Simulation summary

aqueous Si–N bond breaking in Si(NH₂)F₂–N(SiH₃)₂ (model cluster for silicon nitride) by the HO₂⁻ ion without breaking its O–O bond, 3 further explicit waters, etchant at 1 mol/L, associative path by r2SCAN-D4/SMD//B3LYP-D4 (remark: this method missed its lab check; the vibrations don't confirm a saddle) → Gibbs energy of the third transition state relative to the separated reactants (Si-O forms, 25 °C) -2.8 kJ/mol